First-principles data

formula & symmetry & theory & computed smallest direct gap [eV] \\
\hline
trigonal WMoSe$_2$Te$_2$ & P3m1 & GLLB-SC & 1.450 \\